DFT results

According to r2SCAN + T-matrix and Boltzmann transport, H on N's site in β-Si3N4 [P63/m] (2c (on the threefold axis) N site, charge -2, H relaxed off the site, like an interstitial beside a vacancy, no free-carrier scattering, 1e20 defects/cm³, averaged over directions) (remark: this method missed its lab check on dopants that give free carriers; the defect's scattering is probably a little low; this method makes the pure crystal's conductivity far too high) has a 300 K thermal resistivity rise due to defects of 5.3 m K/kW.